Calculated properties

compound & symmetry & system & method & result \\
\hline
CaNiAs2 & I-4m2 & - & r2SCAN & volume per atom 19.3 Å³/atom \\
Tl$_{2}$SrVCl$_{6}$ & R$\bar{3}$, rhombohedral & - & r2SCAN+U+rVV10 shifted to the HSE06 gap & threshold energy for direct absorption of 1 per micrometer 3.86 eV; calculated E$_{onset}$ − E$_{g}$ 0.33 eV; threshold energy for direct absorption of 10 per micrometer 5.51 eV; 589 nm absorption coefficient due to k-conserving transitions 0.00 per μm; limiting efficiency of a 0.5-micrometre-thick solar cell based on the direct absorption spectrum 0.3 % \\
Mg$_{2}$Pt$_{3}$In & P$\bar{3}$m1, trigonal & - & r2SCAN & ħω_p 6.91 eV; rms band velocity at the Fermi level 8.92 ×10⁵ m/s; product of electrical resistivity ρ and carrier mean free path λ 9.57 ×10⁻¹⁶ Ω m²; smallest intraband plasma frequency 6.84 eV; maximum Drude plasma frequency 6.95 eV; ρ$_{0λ}$ along the best axis 9.47 ×10⁻¹⁶ Ω m² \\
La$_{2}$Pd$_{4}$InSn$_{3}$ & P$\bar{4}$m2, tetragonal & Mössbauer signal from 119Sn nuclei & r2SCAN & mean isomer shift δ with respect to CaSnO$_{3}$ or SnO$_{2}$ 1.71 mm/s \\
MnRhCuZn & I$\bar{4}$m2, tetragonal & - & r2SCAN & calculated band-gap energy 0.00 eV \\
CaRh$_{2}$Zn$_{3}$ & P6/mmm, hexagonal & - & r2SCAN & L* 78; a* 2; CIELAB yellow-blue coordinate b* 9; chroma in the CIE L*a*b* colour space 9 \\
CsScTe2 & R-3m & - & HSE06 & calculated direct gap E$_{g}$^dir 2.15 eV; calculated E$_{g}$^SOC 1.21 eV; calculated minimum direct band gap with spin-orbit coupling 1.83 eV \\
Ti$_{3}$Co$_{2}$Ga & P4/mmm, tetragonal & - & r2SCAN & R(450 nm) 51 %; R(550 nm) 51 %; R(633 nm) 50 %; R(650 nm) 50 % \\
AuSbO$_{4}$ & C2/c, monoclinic & - & r2SCAN & effective electron mass at 5° to the [101] direction 2.6 mₑ; effective electron mass at 12° to the [10$\bar{1}$] direction 7.1 mₑ; conduction-band effective mass along b 9.7 mₑ \\
C$_{11}$H$_{12}$O$_{5}$ & Cc, monoclinic & - & r2SCAN+SOC & spin-orbit-induced spin splitting in the valence band 0.00 meV; magnitude of the conduction-band spin splitting 0.00 meV \\
GaP & P4$_{2}$/mnm, tetragonal & - & r2SCAN & minimum Ga–P interatomic distance 2.34 Å \\
YbCu$_{3}$Mn$_{4}$O$_{12}$ & Im$\bar{3}$, cubic & - & r2SCAN+U & orbital-resolved DOS at E$_{F}$ for Yb 5d (eV⁻¹ per Yb atom) 0.004; orbital-resolved DOS at E$_{F}$ for Yb 4f (eV⁻¹ per Yb atom) 3.73; orbital-resolved DOS at E$_{F}$ for Cu 3d (eV⁻¹ per Cu atom) 0.023; orbital-resolved DOS at E$_{F}$ for Mn 3d (eV⁻¹ per Mn atom) 0.31; orbital-resolved DOS at E$_{F}$ for O 2p (eV⁻¹ per O atom) 0.081 \\
CeHTe & P-6m2 & - & r2SCAN & m$_{e}$* (∥ ab) 2.1 mₑ; conduction-band effective mass along c 2.3 mₑ \\
Ti$_{2}$FeNiPt$_{2}$Al$_{2}$ & P$\bar{4}$m2, tetragonal & - & r2SCAN & minimum Ni–Al interatomic distance 2.62 Å; minimum Pt–Al interatomic distance 2.62 Å; minimum Ti–Fe interatomic distance 2.62 Å; minimum Ti–Pt interatomic distance 2.62 Å \\
BiTeS & C2/m, monoclinic & - & r2SCAN+rVV10 & number of 6s electrons per bismuth atom in filled states 1.9; DOS-weighted average of E − E$_{F}$ over occupied Bi 6s states -10.75 eV; number of 6p electrons per bismuth atom in filled states 2.3; number of 5s electrons per tellurium atom in filled states 1.9; DOS-weighted average of E − E$_{F}$ over occupied Te 5s states -11.09 eV; number of 5p electrons per tellurium atom in filled states 4.2 \\
Ca2Rh2In & C2/c & - & r2SCAN & interband ε$_{2}$ at 0.5 eV 50; interband ε$_{2}$ at 0.75 eV 37; interband ε$_{2}$ at 1 eV 26; interband ε$_{2}$ at 1.25 eV 20; interband ε$_{2}$ at 1.5 eV 20; interband ε$_{2}$ at 2 eV 19 \\
Mo$_{2}$CrSi & P4$_{2}$/mmc, tetragonal & - & r2SCAN & electric field gradient V$_{zz}$ at Mo -5.83 ×10²¹ V/m²; η$_{Q}$(Mo) 0.85; absolute value of eQV_zz/h at the molybdenum nucleus 3.10 MHz; position of the highest-frequency peak in the molybdenum NQR spectrum 0.840 MHz; electric field gradient V$_{zz}$ at Cr 1.82 ×10²¹ V/m²; η$_{Q}$(Cr) 0.00 \\
BaZnS$_{2}$ & Pnma, orthorhombic & - & r2SCAN+rVV10 & mean atoms-in-molecules (AIM) basin volume for Ba 26.9 Å3; mean atoms-in-molecules (AIM) basin volume for Zn 14.1 Å3; mean atoms-in-molecules (AIM) basin volume for S 30.9 Å3 \\
CsTlAs & C2/m & - & r2SCAN+rVV10 & average Bader charge of Cs 0.71 e; average Bader charge of Tl 0.07 e; average Bader charge of As -0.78 e \\
HfTiNb2 & F-43m & - & r2SCAN & wavelength of the reflectance dip 520 nm; dip reflectivity R$_{dip}$ 44 % \\
TaAg$_{2}$Au$_{8}$ & Immm, orthorhombic & - & r2SCAN & interband ε$_{2}$ at 3 eV 12; interband ε$_{2}$ at 5 eV 5.9 \\
BaYPt$_{2}$ & P4/mmm, tetragonal & - & r2SCAN & N(E$_{F}$) 0.44 per eV per atom \\
trigonal AcUHfO₆ & P3̄1c, #163 & - & HSE06 & calculated direct gap E$_{g}$^dir 3.86 eV \\
K$_{3}$CaIr$_{2}$O$_{9}$ & P6$_{3}$/mmc, hexagonal & - & r2SCAN & volume per atom 14.9 Å³/atom \\
Rb$_{4}$N$_{2}$Cl$_{3}$ & C2/c, monoclinic & - & r2SCAN+rVV10 shifted to the HSE06 gap & real part of the refractive index for E ∥ b at 589 nm 1.56; index of refraction at 13° to the a-axis for a wavelength of 589 nm 1.57; principal index of refraction at λ = 589 nm with vibration direction 17° from c 1.63 \\
BaLa2O4 & Cmcm & - & r2SCAN & absolute value of eQV_zz/h at the lanthanum nucleus 68.6 MHz; position of the highest-frequency peak in the lanthanum NQR spectrum 13.2 MHz \\
TlTaTeO$_{6}$ & P312, trigonal & - & r2SCAN & E(VB) − E(VB−1) 1.35 eV \\
V$_{2}$PtGa & P4/mmm, tetragonal & - & r2SCAN & largest sphere-integrated spin magnetisation 1.49 μ_B; mean spin splitting ⟨ΔE$_{s}$⟩ of the filled bands (topmost 1 eV) 0.189 eV; average spin splitting in the lowest 1 eV of unoccupied states 0.23 eV; maximal spin polarization P of the charge current 6 %; energy change from the most favourable altermagnetic order to the most favourable competing order 3.8 meV per magnetic atom \\
Ba$_{2}$PtCu$_{6}$Ga & R$\bar{3}$m, rhombohedral & - & r2SCAN & mean atoms-in-molecules (AIM) basin volume for Ba 26.9 Å3; mean atoms-in-molecules (AIM) basin volume for Pt 27.1 Å3; mean atoms-in-molecules (AIM) basin volume for Cu 16.6 Å3; mean atoms-in-molecules (AIM) basin volume for Ga 17.8 Å3 \\
CsTmMnCl$_{6}$ & P312, trigonal & - & r2SCAN+U+rVV10 & ΔH$_{f}$ -2.24 eV per atom \\
Ba9Ge3N2 & P-3m1 & - & r2SCAN & electric field gradient V$_{zz}$ at N -0.03 ×10²¹ V/m² \\
TiAl & Pmma, orthorhombic & - & r2SCAN & L* 77; a* 0.00; CIELAB yellow-blue coordinate b* 1; chroma in the CIE L*a*b* colour space 1 \\